Calculated properties

When the reaction TiCl3* → TiCl2* + Cl* (further dissociation; following TiCl4 → TiCl3* + Cl*; the grafted Ti is bonded to three Pt of the surface) on bare Pt(111) surface (1.07 nm² surface cell) is calculated with rev-vdW-DF2//r2SCAN+rVV10 (remark: not checked against measurements; its electronic state is in doubt), the ΔE<sub>rxn</sub> is 0.42 eV and the reaction energy for forming the product at the most favourable site found is 0.36 eV.

We ran optB88-vdW//rev-vdW-DF2 on the reaction C2* → 2 C* on Al/Co-terminated CoAl(110) precovered with 14.3 Al per nm² (0.91 nm² cell) (remark: not checked against measurements; an adsorbed state may be short-lived; the surface itself rearranges) and found that its reaction energy at infinite separation of the adsorbed species is -1.00 eV.

We ran RPBE//rev-vdW-DF2 on Si<sub>2</sub>H<sub>6</sub>* ⟶ SiH<sub>3</sub>SiH<sub>2</sub>* + H* on a 15.8 nm⁻² Si-precovered, Si-terminated PtSi(011) surface (b < a < c) (surface cell area 1.58 nm²) (remark: not checked against measurements; the surface itself rearranges; the layer rearranges into a lower form than its reference; an adsorbed state may be short-lived; the search may have missed a lower arrangement of the layer) and found that its reaction energy at infinite separation of the adsorbed species is -1.12 eV.

We ran optB88-vdW//rev-vdW-DF2 on the reaction Hf(CH3)(NH2)Cp2* → Hf(NH2)Cp2* + CH3* on Hf/N-terminated HfN(100) (remark: this method puts whole depositions too far uphill) and found that its reaction energy at infinite separation of the adsorbed species is -0.33 eV.

We ran RPBE//rev-vdW-DF2 on the surface reaction C<sub>2</sub>H<sub>4</sub>(ads) → 2 CH<sub>2</sub>(ads) on the Si-terminated (210) face of HfSi (lattice parameters b < c < a) (remark: not checked against measurements) and found that its reaction energy at infinite separation of the adsorbed species is -0.01 eV.

When the reaction Cu(hfac)(cod)* → Cu(hfac)* + cod* on Al/Cu-terminated θ-CuAl2(101) (cod: 1,5-cyclooctadiene, hfac: hexafluoroacetylacetonate) is calculated with rev-vdW-DF2 (remark: this method puts whole depositions too far uphill), the reaction energy at infinite separation of the adsorbed species is -0.37 eV.

When the reaction NH2* + H* → NH* + H2(g) (elimination from an adsorbed fragment; the group's H leaves with the other site's H) at two bonded surface atoms (Al-NH2 and N-H) on otherwise clean AlN(10-10) surface (1.23 nm² surface cell) is calculated with r2SCAN+rVV10 (remark: not checked against measurements; the initial surface has a lower form; the surface rearranged as it relaxed), the reaction energy to infinitely separated products (best site among those sampled) is 3.94 eV.

We ran RPBE//r2SCAN+rVV10 on the etch step O3(g) → O (on 3 Ta) + O2 (near the surface, with no covalent bond to it) (O3 breaking its O-O bond) on unpassivated θ-TaN(0001) terminated by Ta (0.89 nm² surface cell) (remark: not checked against measurements; its electronic state is in doubt; the surface is metastable, as it has a lower form) and found that its reaction energy with the separated reactants as the zero of energy is -6.38 eV.

When H atom transfer from adsorbed CH<sub>2</sub>CHNH<sub>2</sub> to the Al-terminated NiAl(100) surface, leaving CHCHNH<sub>2</sub>* is calculated with r2SCAN+rVV10//rev-vdW-DF2 (remark: not checked against measurements), the reaction energy at infinite separation of the adsorbed species is -0.22 eV.

When the bond-breaking step that turns adsorbed SiCl<sub>3</sub>F into adsorbed SiCl<sub>2</sub>F plus chlorine adatom on Co/Si-terminated CoSi<sub>2</sub>(110) is calculated with r2SCAN+rVV10//rev-vdW-DF2 (remark: not checked against measurements), the reaction energy at infinite separation of the adsorbed species is -1.02 eV.

When the etch step (*O)2(*S)SiF + HF(g) + NH3(g) → (*O)(*S)SiF2 + *OH + NH3(g) (HF breaking the Si-O back bond, with NH3 as the proton's relay; S in place of one of the site's O neighbours) on hydroxylated low-cristobalite SiO<sub>2</sub>(101) with 4.9 non-geminal silanols per nm² (1.63 nm² surface cell) is calculated with HSE06-D3(BJ)//r2SCAN+rVV10 (remark: not checked against measurements), the energy of reaction between the separated reactants and the separated products is 0.14 eV and the ΔE<sub>rxn</sub> (separated reactants → separated products, most favourable site found) is -0.22 eV.

When the reaction NH3* + I* → NH2* + HI* on Ni/Si-terminated NiSi(010) (axes b < a < c) is calculated with r2SCAN+rVV10//rev-vdW-DF2 (remark: not checked against measurements), the reaction energy at infinite separation of the adsorbed species is 1.46 eV.

We ran r2SCAN+rVV10//rev-vdW-DF2 on the reaction Mo(Cp)* → Mo(cyclo[CCHCHCHCH])* + H* on Mo/Si-terminated tetragonal MoSi2(110) (remark: this method puts whole depositions too far uphill) and found that its reaction energy at infinite separation of the adsorbed species is 0.40 eV.

We ran RPBE//r2SCAN+rVV10 on the etch step *OH + *OH → *O + H2O(g) (H2O forming from OH and a neighbouring OH; once the site has reacted with 2 HF) on bare β-Ga2O3(010) (1.37 nm² cell) (remark: not checked against measurements; the initial surface may have a lower form; the product is barely a minimum; the surface is metastable, as it has a lower form) and found that its E(adsorbed products) − E(reactants), before desorption is 1.57 eV.

When the reaction C<sub>2</sub>H<sub>2</sub>* → 2 CH* on Si-terminated Mo<sub>3</sub>Si(110) precovered with 17.7 Si per nm² (surface cell area 1.35 nm²) is calculated with RPBE//rev-vdW-DF2 (remark: not checked against measurements; the surface itself rearranges; an adsorbed state may be short-lived; the search may have missed a lower arrangement of the layer), the reaction energy at infinite separation of the adsorbed species is -0.36 eV.

We ran r2SCAN+rVV10//rev-vdW-DF2 on the reaction ZrCp2Cl2* + SiCl3* → ZrCp2Cl* + SiCl4* on Si-terminated ZrSi2(021) (axes c < a < b) (remark: this method puts whole depositions too far uphill) and found that its reaction energy at infinite separation of the adsorbed species is 1.34 eV.

We ran r2SCAN+rVV10//rev-vdW-DF2 on the reaction CH3CH2I* → CH2CH2I* + H* on Ir(111) precovered with 2.9 CH2CHCH2 per nm² (1.03 nm² cell) (remark: not checked against measurements; the layer rearranges into a higher form than its reference, and a lower one may exist) and found that its reaction energy at infinite separation of the adsorbed species is -0.10 eV.

When the elementary step MoBr<sub>4</sub>(ads) + Si(ads) → MoBr<sub>3</sub>(ads) + SiBr(ads) on the Si-terminated (110) surface of Mo<sub>5</sub>Si<sub>3</sub> is calculated with rev-vdW-DF2 (remark: this method puts whole depositions too far uphill), the reaction energy at infinite separation of the adsorbed species is -1.95 eV.

We ran rev-vdW-DF2 on r2SCAN+rVV10 geometries on the reaction Mg-O + HCl → Mg-Cl + H-O of one molecule with one Mg-O bond in glassy MgSiO<sub>3</sub> (for one 1.92 Å bond chosen as representative, with 6 O around the Mg under attack and 1 Si plus 2 Mg around the leaving O, at 127° and 128° to the bond) (remark: the same calculation in r2SCAN+rVV10 missed its lab check on reaction energies; a learned potential made the glass; other bonds change too; the search is unsure in glasses with a metal; the molecule falls apart with no barrier; includes a lasting rearrangement of the glass) and found that its reaction energy relative to the gas-phase molecule and the pristine glass (negative = exothermic) is 0.26 eV.

When the reaction Ga(CH3)2* + H* → GaCH3* + CH4(g) (elimination from an adsorbed fragment; the group's CH3 leaves with the other site's H, and its Ga atom bonds to that site) at the two atoms of one dimer (Si-Ga(CH3)2 and Si-H) on otherwise saturated H/Si(001)-(2×1) surface (2.36 nm² supercell) is calculated with HSE06-D3(BJ)//r2SCAN+rVV10 with a CCSD(T) cluster correction (remark: not checked against measurements), the reaction energy ΔE with the products at infinite separation is 1.06 eV, the E<sub>adsorbed</sub> products − E<sub>reactants</sub>, before desorption is 0.89 eV and the gaseous product desorption energy is 0.17 eV.

We ran r2SCAN+rVV10 on the etch step ClF3(g) → ClF (on 1 Si) + 2 F (each on 1 Si) (ClF3 breaking its Cl-F bond) on clean (0001) face of beta-Si<sub>3</sub>N<sub>4</sub> (1.50 nm² surface cell) (remark: not checked against measurements; the surface is metastable, as it has a lower form) and found that its product energy minus the sum of the isolated reactant energies is -8.47 eV.

When the reaction Zr-O + HBr → Zr-Br + H-O of one molecule with one Zr-O bond in amorphous ZrO2 (at one 2.18 Å bond picked as typical, with the attacked Zr bonded to 7 O, and the leaving O to 3 Zr at angles of 102° and 103° to the bond) is calculated with r2SCAN+rVV10 (remark: this method missed its lab check on reaction energies; a learned potential made the glass; other bonds change too; the search is unsure in glasses with a metal; the attacked bond doesn't fully break), the reaction energy relative to the gas-phase molecule and the pristine glass (negative = exothermic) is 1.58 eV.

We ran RPBE//rev-vdW-DF2 on the conversion of one adsorbed H<sub>2</sub>O<sub>2</sub> to 2 adsorbed OH species on the molybdenum (110) surface precovered by CO at an areal density of 12.5 per nm² (surface cell area 1.12 nm²) (remark: not checked against measurements) and found that its reaction energy at infinite separation of the adsorbed species is -4.22 eV.

When the reaction Cu(P(CH3)3)(Cp)* → Cu(P(CH3)3)* + (Cp)* on Cu(111) is calculated with rev-vdW-DF2 (remark: this method puts whole depositions too far uphill), the reaction energy at infinite separation of the adsorbed species is -0.26 eV.